Compound & Space group & System & Functional & Remark & Result \\
\hline
rutile (TiO2) & - & Ti-site Cr & HSE06 & a charge may not be stable; this method missed its lab check on levels & zero-phonon line for electron capture in charge state 0 2.40 eV; relaxation energy E_rel (electron capture, initial charge 0) 0.90 eV; mean phonon energy of the q → q − 1 electron-capture transition with q = 0 84 meV; lower-bound Huang-Rhys factor for capture of an electron by the defect with charge 0 10.8; classical nonradiative multiphonon (NMP) barrier for electron capture in charge state 0 0.62 eV; luminescence peak if a centre of charge 0 captures an electron radiatively 1.50 eV \\
triclinic ordered Hf0.5Zr0.5O2 & P-1, #2 & Zr-site Cu, an ordered alloy & HSE06 & this method missed its lab check on levels & zero-phonon line for electron capture in charge state -1 4.02 eV; relaxation energy E_rel (electron capture, initial charge -1) 1.15 eV; mean phonon energy of the q → q − 1 electron-capture transition with q = -1 58 meV; classical nonradiative multiphonon (NMP) barrier for electron capture in charge state -1 1.78 eV; luminescence peak if a centre of charge -1 captures an electron radiatively 2.87 eV; emission bandwidth at 300 K for electron capture by a center of charge -1 0.68 eV \\
monoclinic ordered Sc0.125Al0.875N & Cm, #8 & Sc-site Ag, an ordered alloy & r2SCAN with HSE06 band edges + a polaron self-interaction correction & - & zero-phonon line for electron capture in charge state -1 2.35 eV; relaxation energy E_rel (electron capture, initial charge -1) 0.55 eV; mean phonon energy of the q → q − 1 electron-capture transition with q = -1 83 meV; lower-bound Huang-Rhys factor for capture of an electron by the defect with charge -1 6.5; classical nonradiative multiphonon (NMP) barrier for electron capture in charge state -1 1.50 eV; emission bandwidth at 300 K for electron capture by a center of charge -1 0.52 eV \\
hexagonal GaN & - & interstitial Ni atom & DD-RSH-CAM & a lower state may be missing; this method missed its lab check on levels & ZPL for capture of a valence-band hole (initial charge state +1) 2.47 eV; relaxation energy for hole capture in charge state +1 0.87 eV; mean phonon energy ħω for hole capture at q = +1 64 meV; lower-bound Huang-Rhys factor for capture of a hole by the defect with charge +1 13.5; classical hole capture barrier from the configuration coordinate diagram (initial charge +1) 0.75 eV; PL peak position for radiative hole capture by the +1 charge state 1.61 eV \\
cubic CdS & F-43m, #216 & Cd-site Ta & r2SCAN with HSE06 band edges & an unsure finite-size correction & ZPL for capture of a valence-band hole (initial charge state +2) 1.10 eV; relaxation energy for hole capture in charge state +2 0.41 eV; mean phonon energy ħω for hole capture at q = +2 36 meV; lower-bound Huang-Rhys factor for capture of a hole by the defect with charge +2 11.4; classical hole capture barrier from the configuration coordinate diagram (initial charge +2) 0.29 eV; emission bandwidth at 300 K for hole capture by a center of charge +2 0.37 eV \\
cubic Y2O3 & - & Y-site Sr, on the 8a site with 6 O neighbours at a mean 2.28 Å & r2SCAN with HSE06 band edges + a polaron self-interaction correction & this method missed its lab check on levels & zero-phonon line for electron capture in charge state 0 4.62 eV; relaxation energy E_rel (electron capture, initial charge 0) 1.03 eV; mean phonon energy of the q → q − 1 electron-capture transition with q = 0 49 meV; lower-bound Huang-Rhys factor for capture of an electron by the defect with charge 0 21.0; classical nonradiative multiphonon (NMP) barrier for electron capture in charge state 0 3.14 eV; emission bandwidth at 300 K for electron capture by a center of charge 0 0.62 eV \\
cubic ordered In0.75Al0.25As & P-43m, #215 & In-site Cu, an ordered alloy & HSE06 & this method missed its lab check on levels & ZPL for capture of a valence-band hole (initial charge state -2) 0.67 eV; relaxation energy for hole capture in charge state -2 0.12 eV; mean phonon energy ħω for hole capture at q = -2 20 meV; lower-bound Huang-Rhys factor for capture of a hole by the defect with charge -2 5.9; classical hole capture barrier from the configuration coordinate diagram (initial charge -2) 0.66 eV; PL peak position for radiative hole capture by the -2 charge state 0.55 eV \\
sphalerite ZnSe & - & Zn-site Ni & HSE06 & this method missed its lab check on levels & ZPL for capture of a valence-band hole (initial charge state -1) 1.80 eV; relaxation energy for hole capture in charge state -1 0.22 eV; mean phonon energy ħω for hole capture at q = -1 23 meV; lower-bound Huang-Rhys factor for capture of a hole by the defect with charge -1 9.8; classical hole capture barrier from the configuration coordinate diagram (initial charge -1) 2.82 eV; PL peak position for radiative hole capture by the -1 charge state 1.58 eV \\
hexagonal La2O3 & P-3m1, #164 & La-site Re & r2SCAN with HSE06 band edges & - & ZPL for capture of a valence-band hole (initial charge state 0) 2.86 eV; relaxation energy for hole capture in charge state 0 1.03 eV; mean phonon energy ħω for hole capture at q = 0 71 meV; lower-bound Huang-Rhys factor for capture of a hole by the defect with charge 0 14.5; classical hole capture barrier from the configuration coordinate diagram (initial charge 0) 0.81 eV; emission bandwidth at 300 K for hole capture by a center of charge 0 0.68 eV \\
α-Si3N4 & - & interstitial Al atom & DD-RSH-CAM & a lower state may be missing; the guest may have taken a host atom's site; this method missed its lab check on levels & ZPL for capture of a valence-band hole (initial charge state 0) 4.03 eV; relaxation energy for hole capture in charge state 0 0.90 eV; PL peak position for radiative hole capture by the 0 charge state 3.13 eV; emission bandwidth at 300 K for hole capture by a center of charge 0 0.65 eV \\
rhombohedral ordered PbZr0.5Ti0.5O3 & R3m, #160 & Ti-site Sb & DD-RSH-CAM & this method missed its lab check on levels & ZPL for capture of a valence-band hole (initial charge state 0) 3.22 eV; relaxation energy for hole capture in charge state 0 0.80 eV; mean phonon energy ħω for hole capture at q = 0 79 meV; classical hole capture barrier from the configuration coordinate diagram (initial charge 0) 1.82 eV; PL peak position for radiative hole capture by the 0 charge state 2.42 eV; emission bandwidth at 300 K for hole capture by a center of charge 0 0.62 eV \\
h-BN & P63/mmc & Pb on B's site & DD-RSH-CAM & this method missed its lab check on levels & zero-phonon line for electron capture in charge state 0 3.72 eV; relaxation energy E_rel (electron capture, initial charge 0) 0.56 eV; mean phonon energy of the q → q − 1 electron-capture transition with q = 0 111 meV; classical nonradiative multiphonon (NMP) barrier for electron capture in charge state 0 4.44 eV; luminescence peak if a centre of charge 0 captures an electron radiatively 3.16 eV; emission bandwidth at 300 K for electron capture by a center of charge 0 0.59 eV \\
monoclinic HfO2 & P21/c & Ru on Hf's site & DD-RSH-CAM & - & zero-phonon line for electron capture in charge state 0 3.52 eV; relaxation energy E_rel (electron capture, initial charge 0) 0.94 eV; mean phonon energy of the q → q − 1 electron-capture transition with q = 0 79 meV; lower-bound Huang-Rhys factor for capture of an electron by the defect with charge 0 11.8; classical nonradiative multiphonon (NMP) barrier for electron capture in charge state 0 1.77 eV; luminescence peak if a centre of charge 0 captures an electron radiatively 2.58 eV \\
MgO & Fm-3m & B on O's site & HSE06 & - & ZPL for capture of a valence-band hole (initial charge state -1) 4.86 eV; relaxation energy for hole capture in charge state -1 1.12 eV; mean phonon energy ħω for hole capture at q = -1 72 meV; lower-bound Huang-Rhys factor for capture of a hole by the defect with charge -1 15.6; classical hole capture barrier from the configuration coordinate diagram (initial charge -1) 3.13 eV; PL peak position for radiative hole capture by the -1 charge state 3.74 eV \\
zincblende Ge0.5Si0.5 & F-43m, #216 & Ge-site O & HSE06 & a less sure level & ZPL for capture of a valence-band hole (initial charge state -1) 0.57 eV; relaxation energy for hole capture in charge state -1 0.20 eV; mean phonon energy ħω for hole capture at q = -1 29 meV; lower-bound Huang-Rhys factor for capture of a hole by the defect with charge -1 6.9; classical hole capture barrier from the configuration coordinate diagram (initial charge -1) 0.17 eV; PL peak position for radiative hole capture by the -1 charge state 0.37 eV \\
zinc-blende GaAs & F-43m & W on Ga's site & HSE06 & - & ZPL for capture of a valence-band hole (initial charge state 0) 0.89 eV; relaxation energy for hole capture in charge state 0 0.13 eV; mean phonon energy ħω for hole capture at q = 0 24 meV; lower-bound Huang-Rhys factor for capture of a hole by the defect with charge 0 5.6; classical hole capture barrier from the configuration coordinate diagram (initial charge 0) 1.08 eV; PL peak position for radiative hole capture by the 0 charge state 0.76 eV \\
alpha-Ga2O3 & - & interstitial Ta atom & r2SCAN with HSE06 band edges & a lower state may be missing; an unsure finite-size correction & ZPL for capture of a valence-band hole (initial charge state +3) 3.12 eV; relaxation energy for hole capture in charge state +3 1.10 eV; mean phonon energy ħω for hole capture at q = +3 63 meV; lower-bound Huang-Rhys factor for capture of a hole by the defect with charge +3 17.5; classical hole capture barrier from the configuration coordinate diagram (initial charge +3) 0.93 eV; emission bandwidth at 300 K for hole capture by a center of charge +3 0.68 eV \\
4H-SiC & P63mc, #186 & C-site Bi, on the 2b site with 4 Si neighbours at a mean 1.88 Å & r2SCAN with HSE06 band edges & this method missed its lab check on levels & zero-phonon line for electron capture in charge state +2 2.79 eV; relaxation energy E_rel (electron capture, initial charge +2) 0.26 eV; mean phonon energy of the q → q − 1 electron-capture transition with q = +2 86 meV; lower-bound Huang-Rhys factor for capture of an electron by the defect with charge +2 3.0; classical nonradiative multiphonon (NMP) barrier for electron capture in charge state +2 6.09 eV; emission bandwidth at 300 K for electron capture by a center of charge +2 0.37 eV \\
rhombohedral AlF3 & - & Al-site La & DD-RSH-CAM & - & zero-phonon line for electron capture in charge state +1 11.70 eV; relaxation energy E_rel (electron capture, initial charge +1) 3.90 eV; luminescence peak if a centre of charge +1 captures an electron radiatively 7.80 eV; emission bandwidth at 300 K for electron capture by a center of charge +1 1.14 eV \\
tetragonal GeO2 & - & Ge-site Mg & HSE06 & - & zero-phonon line for electron capture in charge state -1 3.00 eV; relaxation energy E_rel (electron capture, initial charge -1) 1.34 eV; mean phonon energy of the q → q − 1 electron-capture transition with q = -1 62 meV; lower-bound Huang-Rhys factor for capture of an electron by the defect with charge -1 21.8; classical nonradiative multiphonon (NMP) barrier for electron capture in charge state -1 0.51 eV; luminescence peak if a centre of charge -1 captures an electron radiatively 1.66 eV \\
rutile SnO2 & P42/mnm & Pd on Sn's site & r2SCAN with HSE06 band edges & - & zero-phonon line for electron capture in charge state +1 2.09 eV; relaxation energy E_rel (electron capture, initial charge +1) 0.47 eV; mean phonon energy of the q → q − 1 electron-capture transition with q = +1 72 meV; lower-bound Huang-Rhys factor for capture of an electron by the defect with charge +1 6.5; classical nonradiative multiphonon (NMP) barrier for electron capture in charge state +1 1.42 eV; emission bandwidth at 300 K for electron capture by a center of charge +1 0.46 eV \\
rhombohedral zinc indium gallium oxide ZnInGaO4 & R3m, #160 & Zn-site Co & r2SCAN with HSE06 band edges & this method missed its lab check on levels & ZPL for capture of a valence-band hole (initial charge state 0) 1.97 eV; relaxation energy for hole capture in charge state 0 0.75 eV; mean phonon energy ħω for hole capture at q = 0 62 meV; lower-bound Huang-Rhys factor for capture of a hole by the defect with charge 0 12.2; classical hole capture barrier from the configuration coordinate diagram (initial charge 0) 0.50 eV; emission bandwidth at 300 K for hole capture by a center of charge 0 0.56 eV \\
C & Fd-3m & Se on C's site & r2SCAN with HSE06 band edges & an unsure finite-size correction & ZPL for capture of a valence-band hole (initial charge state +1) 2.85 eV; relaxation energy for hole capture in charge state +1 0.65 eV; mean phonon energy ħω for hole capture at q = +1 93 meV; lower-bound Huang-Rhys factor for capture of a hole by the defect with charge +1 6.9; classical hole capture barrier from the configuration coordinate diagram (initial charge +1) 1.89 eV; emission bandwidth at 300 K for hole capture by a center of charge +1 0.59 eV \\
wurtzite AlN & - & interstitial Co atom & DD-RSH-CAM & a lower state may be missing; this method missed its lab check on levels & zero-phonon line for electron capture in charge state +2 3.62 eV; relaxation energy E_rel (electron capture, initial charge +2) 0.81 eV; mean phonon energy of the q → q − 1 electron-capture transition with q = +2 89 meV; lower-bound Huang-Rhys factor for capture of an electron by the defect with charge +2 9.1; classical nonradiative multiphonon (NMP) barrier for electron capture in charge state +2 2.44 eV; luminescence peak if a centre of charge +2 captures an electron radiatively 2.81 eV \\